Relaxed structures from a DFT study of a recoiling B atom in BN (F-43m); bonded to 4 N, 184-atom cell at 0 K, 46° from pointing at a bonded neighbour, on a line that passes 0.7 Å from the N atom 2.9 Å ahead

They can include metastable forms, forms that only their symmetry keeps from distorting, and reference structures, such as a clean host or a free molecule. Many lattices were held, and may come from another functional. Learned potentials proposed many of the starting structures, and made any amorphous part.

A supercell after a recoil (92 B and 92 N atoms), relaxed in r2SCAN:
184
Lattice="-9.0221 3.6089 5.4133 1.8044 1.8044 10.8266 0 10.8266 3.6089" pbc="T T T"
B -0.141 1.818 1.892
B -0.154 5.428 1.891
N -1.061 0.921 2.775
N -2.865 2.712 2.777
N -1.06 4.522 2.79
B -1.957 1.816 3.693
B -3.771 3.637 3.703
B -0.155 3.626 3.695
B -1.957 5.427 3.697
B -0.15 7.232 3.692
B -0.141 10.846 3.701
N -4.661 2.723 4.597
N -1.055 2.719 4.591
N -6.463 4.53 4.602
N -2.858 4.523 4.598
N -4.656 6.331 4.604
N -1.06 6.335 4.596
N -2.846 8.132 4.597
N -1.057 9.95 4.595
B -0.142 1.822 5.497
B -5.563 3.625 5.509
B -1.959 3.619 5.505
B -7.361 5.431 5.508
B -3.756 5.428 5.511
B -0.171 5.437 5.5
B -5.558 7.236 5.505
B -1.954 7.229 5.5
B -3.746 9.036 5.489
B -0.141 9.031 5.506
B -1.904 10.802 5.532
N -2.855 2.716 6.405
N 0.745 2.734 6.403
N -8.262 4.526 6.408
N -4.657 4.523 6.413
N -1.065 4.525 6.409
N -6.462 6.331 6.408
N -2.853 6.335 6.4
N 0.738 6.33 6.401
N -1.052 8.137 6.4
N -4.651 8.162 6.378
N -6.464 9.92 6.422
N -2.847 9.964 6.378
N -4.645 11.742 6.39
B -7.347 3.623 7.318
B -3.776 3.611 7.326
B -0.159 3.623 7.307
B -5.538 5.436 7.327
B -1.972 5.421 7.322
B -7.368 7.231 7.307
B -0.16 7.219 7.307
B -3.756 7.278 7.269
B -5.564 9.037 7.302
B -1.937 9.046 7.304
B -7.372 10.844 7.3
B -3.747 10.849 7.3
B -0.131 10.838 7.308
B -5.573 12.659 7.307
N -4.65 6.44 8.136
N -1.055 2.72 8.211
N -6.427 4.508 8.24
N -2.887 4.536 8.246
N 0.744 4.527 8.214
N -8.269 6.328 8.205
N -1.056 6.328 8.212
N 0.728 8.106 8.207
N -6.477 8.156 8.199
N -2.838 8.168 8.189
N -8.276 9.945 8.202
N -4.654 9.94 8.189
N -1.038 9.95 8.202
N -6.466 11.746 8.196
N -2.849 11.745 8.201
B -1.97 3.61 9.129
B -7.344 5.438 9.128
B -0.154 5.428 9.109
B -3.734 5.647 9.093
B -5.58 7.279 9.094
B -1.914 7.282 9.113
B -7.38 9.048 9.103
B -3.751 9.047 9.099
B -0.133 9.048 9.112
B -5.561 10.831 9.089
B -1.943 10.846 9.107
B -7.369 12.65 9.105
B -3.758 12.641 9.107
N 0.739 2.723 10.031
N -4.647 3.867 10.002
N -8.259 4.529 10.007
N -1.063 4.507 10.033
N -4.651 5.18 10.028
N 0.743 6.321 10.018
N -6.539 6.443 10.02
N -2.777 6.444 10.008
N -8.304 8.164 10.01
N -4.657 8.16 10.009
N -1.021 8.167 10.013
N -6.471 9.939 10
N -2.844 9.94 10.003
N 0.768 9.95 10.011
N -8.273 11.745 10.005
N -4.659 11.71 9.978
N -1.043 11.745 10.008
N -6.465 13.538 10.005
B -3.736 3.4 10.94
B -0.111 3.665 10.877
B -1.97 5.442 10.9
B -5.588 5.646 10.942
B -0.149 7.239 10.916
B -7.407 7.284 10.911
B -3.739 7.287 10.932
B -5.567 9.046 10.913
B -1.938 9.05 10.914
B -7.374 10.83 10.907
B -3.753 10.826 10.899
B -0.135 10.847 10.908
B -5.562 12.59 10.873
B -1.95 12.642 10.91
N -4.665 13.429 11.74
N -6.429 4.549 11.784
N -2.876 4.5 11.787
N 0.735 4.51 11.82
N -1.057 6.332 11.818
N 0.753 8.134 11.819
N -6.48 8.168 11.828
N -2.841 8.167 11.829
N -4.658 9.94 11.815
N -1.035 9.943 11.816
N -6.478 11.711 11.801
N -2.84 11.714 11.806
N 0.763 11.753 11.811
N -8.272 13.54 11.813
N -4.668 6.449 11.896
B -7.353 5.436 12.703
B -0.16 5.432 12.713
B -3.789 5.455 12.71
B -1.953 7.24 12.72
B -7.377 9.048 12.72
B -0.144 9.035 12.719
B -3.755 9.051 12.728
B -5.571 10.829 12.714
B -1.944 10.82 12.706
B -7.399 12.593 12.72
B -3.751 12.587 12.692
B -0.143 12.648 12.712
B -5.584 14.233 12.691
B -2.034 3.701 12.77
B -5.564 7.293 12.758
N -4.661 4.533 13.615
N -6.469 6.346 13.63
N -2.857 6.336 13.62
N -1.049 8.136 13.623
N -6.474 9.941 13.629
N -2.847 9.942 13.626
N 0.761 9.938 13.619
N -4.659 11.72 13.622
N -1.014 11.719 13.628
N -6.536 13.437 13.613
N -2.762 13.436 13.648
N -4.661 8.172 13.653
B -5.566 5.438 14.521
B -7.366 7.245 14.522
B -3.76 7.244 14.532
B -1.949 9.033 14.527
B -5.563 9.054 14.537
B -7.38 10.83 14.528
B -3.759 10.83 14.522
B -0.132 10.824 14.522
B -1.96 12.526 14.462
B -5.584 12.598 14.54
B -7.341 14.448 14.502
N -6.468 8.139 15.435
N -4.659 9.945 15.437
N -6.479 11.717 15.439
N -2.825 11.735 15.431
N -4.653 13.441 15.498
B -7.369 9.039 16.326
B -5.568 10.833 16.339
B -7.367 12.648 16.328
B -5.547 14.448 16.307
B -3.762 12.606 16.358
N -6.474 9.93 17.234
N -6.465 13.554 17.224
B -7.363 14.454 18.124
N -6.468 15.358 19.032
